First-principles data

Ca2CdAl7 in P4mm was studied in HSE06, where its density of electronic states g(E) within roughly 0.2 eV on either side of the Fermi level equals 0.169 states/eV per atom. BaSr3Li4Sb4 in C2/m was studied in HSE06, where its average volume per atom equals 29.0 Å³/atom. Within r2SCAN+D3(BJ)-ATM, LaHfSbO6 in P312 is found to have a formation energy from the elements of -2.98 eV/atom. Within r2SCAN+D3(BJ), AuS in C2/m (biaxial ε∥ = -2.25%, (100) plane) (remark: doubtful) is found to have a computed direct gap Eg,dir of 1.376 eV. Within PBEsol, RbRhSe2 in R-3m is found to have a formation energy from the elements of -0.71 eV/atom. Within HSE06, CsKSe in C2/m (using the CsTlSe cell parameters) is found to have a computed band gap of 2.16 eV. YBiO3 in R-3 was studied in PBEsol, where its frequency of the lowest Γ-point optical mode (negative values denote imaginary frequencies) equals 101.8 cm^-1, its κl,avg (300 K) equals 3.300 W/(m·K), its basal-plane (⊥ c) lattice thermal conductivity at room temperature equals 3.431 W/(m·K), its c-axis component of the lattice thermal conductivity tensor at room temperature equals 3.038 W/(m·K) and its mean κ_lat of the monoisotopic crystal at room temperature equals 3.300 W/(m·K). Cs4TlI5 in I4 was studied in r²SCAN (remark: doubtful), where its electron effective mass m* equals 0.66 m_e. Within TM, Ni2Ru3 in R-3m (using the Ni2Cu3 cell parameters) is found to have a density of electronic states g(E) within roughly 0.2 eV on either side of the Fermi level of 1.226 states/eV per atom. Within r2SCAN+SOC, YPt6Sb in P4/mmm is found to have a formation energy from the elements of -0.55 eV/atom. Within MS0, La2GeTiO6 in R-3 (remark: doubtful) is found to have a reciprocal of the direction-averaged inverse hole effective mass of 0.566 m_e. Within HSE06, RbSnAs in P3m1 is found to have a computed direct gap Eg,dir of 0.693 eV. Within r²SCAN, CuBiIn4 in P4/mmm is found to have a lattice parameter along the a axis of 4.498 Å, a c-axis lattice parameter of 7.812 Å, a mass per unit volume of 7.689 g cm⁻³, an average nearest-neighbor distance ⟨dNN⟩ of 2.831 Å and an average bond length from Cu to its 8 closest atoms of 2.751 Å. Na2YSbO4 in P2/m was studied in WC, where its average volume per atom equals 14.1 Å³/atom. Nb3Co in Pm-3n was studied in HSE06, where its computed band gap equals 0.00 eV. Within PBEsol, SrYPt2Zn2 in P-3m1 (remark: doubtful) is found to have a density of electronic states g(E) within roughly 0.2 eV on either side of the Fermi level of 0.565 states/eV per atom. YVO4 in P2/c was studied in r2SCAN+rVV10, where its computed band gap equals 2.68 eV. Experimentally, YVO4 (I41/amd) has a band gap of 3.5 eV. Within PBEsol, Y2BiO2 in I4/mmm (biaxial ε∥ = -1.2%, (100) plane) is found to have an average volume per atom of 19.4 Å³/atom. Within WC, Ge3N4 in P31c (remark: doubtful: it includes the strain energy of another functional's geometry) is found to have a formation energy from the elements of -0.11 eV/atom. Experimentally, Ge3N4 (phase not stated) has a formation enthalpy of -61.9 kJ/mol (298 K). Ag2CdGeTe2Se2 in C2 (+1.5% biaxial strain in the (100) plane) was studied in PBEsol, where its E(ε) − E(0) equals 1.564 meV/atom and its ⟨σ∥⟩ (tension positive) equals 0.583 GPa. InGa2PAs2 in Imm2 was studied in LDA, where its formation energy from the elements equals -0.29 eV/atom. Within PBE0, Pb3Sn3Se2S4 in P1 is found to have a computed band gap of 1.27 eV. Hf2S in P63/mmc (biaxial ε∥ = -1.5%, (0001) plane) was studied in PBEsol, where its average volume per atom equals 18.5 Å³/atom. MgCdZn2S4 in P-42m (-1% biaxial strain in the (001) plane) was studied in HSE06, where its εzz (z normal to the (001) plane) equals 1.224 %. Within vdW-DF-C09, LiLaS2 in R3m (remark: doubtful: the cell is unstable against strain in DFT) is found to have an elastic stiffness constant C11 of 84.82 GPa, an elastic stiffness constant C12 of 27.50 GPa, an elastic stiffness constant C13 of 13.58 GPa, an elastic stiffness constant C33 of 82.20 GPa and an elastic stiffness constant C44 of -22.62 GPa. SbTe2Se3 in Pm was studied in PET-OMAD-S (machine-learned potential), where its formation energy from the elements equals -0.09 eV/atom. BeCdSi2As4 in I-4 (-2.25% [001] uniaxial strain) was studied in r²SCAN, where its frequency of the lowest Γ-point optical mode (negative values denote imaginary frequencies) equals 77.64 cm^-1. BaAlGaPo4 in I222 was studied in r²SCAN, where its reciprocal of the direction-averaged inverse hole effective mass equals 0.241 m_e, its highest Γ-point phonon frequency of the simulation cell equals 288.8 cm^-1 and its mixing energy relative to BaAl2Po4 and BaGa2Po4 in the I422 structure equals 1.551 meV/atom. Within PBEsol, CsNaLi4AsP in Pmm2 is found to have an electron effective mass m* of 0.26 m_e. Within MACE-MPA-0 (machine-learned potential), PbGaAlTe4 in P4/nbm is found to have an elastic stiffness constant C44 of 14.85 GPa, a Poisson's ratio (Voigt–Reuss–Hill average) of 0.310, a longitudinal sound velocity vl (polycrystalline) of 2.655 km s⁻¹, a transverse acoustic velocity vT in polycrystalline form of 1.393 km s⁻¹ and a θD from elastic constants of 144.0 K. Within r2SCAN-L, TiCuGe in P-62m is found to have a formation energy from the elements of -0.37 eV/atom. CrPt2Pd in P4/mmm was studied in HSE12, where its average volume per atom equals 14.9 Å³/atom.